Calculated properties

Formula; Symmetry; Theory; Remark; Excess enthalpy over a mechanical mixture of R3m HgIn₄Sb₄Te and R3m HgAl₄Sb₄Te [meV atom⁻¹]
Hg2AlIn7Sb8Te2; Pm; sX-LDA; doubtful: it includes the strain energy of another functional's geometry; 6.308
monoclinic ordered HgAl₃.₅In₀.₅Sb₄Te; Pm, #6; sX-LDA; doubtful: it includes the strain energy of another functional's geometry; 3.154